First-principles data

PtTe in R-3m | r2SCAN+rVV10 | reflectance at 450 nm: 55 % | reflectance at 550 nm: 64 % | reflectance at 633 nm: 60 % | reflectance at 650 nm: 59 %
As1 Ba1 Ni2 Sb1 in I4mm, no. 107 | r2SCAN meta-GGA | number of electrons in occupied 5p states per Sb atom: 4.0 | EF-referenced center of mass of the occupied Sb 5p partial DOS: -3.29 eV | number of electrons in occupied 4s states per As atom: 1.7 | EF-referenced center of mass of the occupied As 4s partial DOS: -11.49 eV | number of electrons in occupied 4p states per As atom: 4.1 | EF-referenced center of mass of the occupied As 4p partial DOS: -3.67 eV